1. V_O + F near the interface of a-HfO2 on a-InGa3Zn2O8, z = 2.0 Å into amorphous HfO2, with z = 0 at interface 1: r2SCAN (remark: one site in one model; shallow levels aren't counted) stable defect charge from VBM to CBM of amorphous InGa3Zn2O8 1 e
2. an O vacancy near the interface of amorphous Al2O3 on amorphous InGa3Zn2O8, 3.2 Å into the amorphous Al2O3 from interface 1, at a site bonded to 4 Al: HISS (remark: one site in one model; shallow levels aren't counted; a lower structure may be missing) stable defect charge from VBM to CBM of amorphous InGa3Zn2O8 2 e